| Compound | Symmetry | System | Method | Remark | Result |
|---|---|---|---|---|---|
| Al3NPAs | Imm2 | at 7.5 GPa | r2SCAN meta-GGA | - | lowest optical phonon at the zone centre (negative if imaginary) 102.7 cm⁻¹; mean lattice thermal conductivity at 300 K 29.47 W/(m K); mean lattice thermal conductivity at 300 K with a single isotope of each element 29.47 W/(m K) |
| chalcopyrite CuGaTe2 | I-42d | +1.5% uniaxial strain along [001], other dimensions held | HSE06 hybrid DFT | - | lowest optical phonon at the zone centre (negative if imaginary) 58.65 cm⁻¹ |
| Ru₆ZrP₄ | P-6m2 | - | DFT (PBEsol) | - | lowest optical phonon at the zone centre (negative if imaginary) 50.89 cm⁻¹; resistivity from phonons at 300 K (in the basal plane) 92.56 μΩ cm; resistivity from phonons at 300 K (along c) 28.72 μΩ cm; electron-phonon coupling constant λ 0.458; electrons' mean free path at 300 K 4.862 nm |
| VMo2Mn | F-43m | - | MACE-MPA-0 (machine-learned potential) | - | lowest optical phonon at the zone centre (negative if imaginary) 198.8 cm⁻¹ |
| NbLaCa₂O₆ | R3 | -2% biaxial strain in the (0001) plane | DFT (PBEsol) | - | lowest optical phonon at the zone centre (negative if imaginary) 133.0 cm⁻¹; mean electronic relative permittivity 4.541; long-wavelength refractive index (mean over directions) 2.131; birefringence (extraordinary less ordinary index) -0.028 |
| PbCdCu₂S₂Te₂ | Fmm2 | at 2 GPa | MACE-MPA-0 (machine-learned potential) | - | lowest optical phonon at the zone centre (negative if imaginary) 41.68 cm⁻¹ |
| Mo2IrNi | Pmmm | - | DFT (PBEsol) | - | lowest optical phonon at the zone centre (negative if imaginary) 130.6 cm⁻¹; electron-phonon coupling constant λ 0.470; electrons' mean free path at 300 K 6.631 nm |
| cobalt monosilicide | Pnma | +1% uniaxial strain along [010] | GFN1-xTB (tight binding) | doubtful: it relaxed to a cell whose proportions differ from the given one's by over 8% | lowest optical phonon at the zone centre (negative if imaginary) 117.0 cm⁻¹ |
| Bi₂Mg | I4₁22 | - | DFT-LDA | - | lowest optical phonon at the zone centre (negative if imaginary) 22.08 cm⁻¹ |
| HgIn4As4S | R3m | - | SevenNet-l3i5+D3(BJ) (machine-learned potential) | - | lowest optical phonon at the zone centre (negative if imaginary) 21.73 cm⁻¹ |
| SnSr₄GeO₈ | C2/m | - | r2SCAN meta-GGA | - | lowest optical phonon at the zone centre (negative if imaginary) 70.44 cm⁻¹; mean electronic relative permittivity 3.694; long-wavelength refractive index (mean over directions) 1.922 |
| Al₃CuNi₂ | P-3m1 | - | PET-OMat-S (machine-learned potential) | - | lowest optical phonon at the zone centre (negative if imaginary) 117.4 cm⁻¹ |
| CaSr₂Se₃ | P-3m1 | - | DFT (PBEsol) | - | lowest optical phonon at the zone centre (negative if imaginary) 80.28 cm⁻¹; mean electronic relative permittivity 5.566; mean lattice thermal conductivity at 300 K 7.752 W/(m K); lattice thermal conductivity across the c axis at 300 K 7.756 W/(m K); lattice thermal conductivity along the c axis at 300 K 7.744 W/(m K); mean lattice thermal conductivity at 300 K with a single isotope of each element 8.116 W/(m K) |
| Pd2Ni4ZnCd5 | I4/mmm | - | PET-OMAD-S (machine-learned potential) | - | lowest optical phonon at the zone centre (negative if imaginary) 73.04 cm⁻¹ |
| Al₄Ga₃P₆As | R3m | - | r2SCAN meta-GGA | - | lowest optical phonon at the zone centre (negative if imaginary) 44.00 cm⁻¹; mean lattice thermal conductivity at 300 K 39.94 W/(m K); lattice thermal conductivity across the c axis at 300 K 47.88 W/(m K); lattice thermal conductivity along the c axis at 300 K 24.06 W/(m K); mean lattice thermal conductivity at 300 K with a single isotope of each element 40.74 W/(m K) |
| NbWGe₂ | P-6m2 | - | PET-OMAD-S (machine-learned potential) | - | lowest optical phonon at the zone centre (negative if imaginary) 155.0 cm⁻¹ |
| Ba2SrAg | P4mm | - | HSE06 hybrid DFT | - | lowest optical phonon at the zone centre (negative if imaginary) 35.45 cm⁻¹ |
| Ga₃AuCa₂ | Cm | -2.4% uniaxial strain along [001] | MACE-MPA-0 (machine-learned potential) | - | lowest optical phonon at the zone centre (negative if imaginary) 59.49 cm⁻¹ |
| AgW₅ | Cmmm | +1% biaxial strain in the (001) plane | EAM (force field) | - | lowest optical phonon at the zone centre (negative if imaginary) 113.9 cm⁻¹ |
| PdTl₂Cl₃Br | Amm2 | -1.6% uniaxial strain along [001] | r2SCAN meta-GGA | - | lowest optical phonon at the zone centre (negative if imaginary) 32.91 cm⁻¹; mean electronic relative permittivity 3.827; long-wavelength refractive index (mean over directions) 1.956 |
| Pb₃Ge₅ | Amm2 | +0.75% biaxial strain in the (010) plane | DFT (PBEsol) | - | lowest optical phonon at the zone centre (negative if imaginary) 18.91 cm⁻¹ |
| Mg₅S₃Se₂ | Cm | - | DFT (PBEsol) | - | lowest optical phonon at the zone centre (negative if imaginary) 62.55 cm⁻¹; mean electronic relative permittivity 4.410; long-wavelength refractive index (mean over directions) 2.100 |
| Sn₂NiCaGe | I4mm | - | DFT (PBEsol) | - | lowest optical phonon at the zone centre (negative if imaginary) 83.59 cm⁻¹; resistivity from phonons at 300 K (in the basal plane) 22.82 μΩ cm; resistivity from phonons at 300 K (along c) 25.45 μΩ cm; electron-phonon coupling constant λ 0.326; electrons' mean free path at 300 K 9.509 nm |
| molybdenum phosphide | Pnma | - | PET-OMAD-S (machine-learned potential) | - | lowest optical phonon at the zone centre (negative if imaginary) 175.7 cm⁻¹ |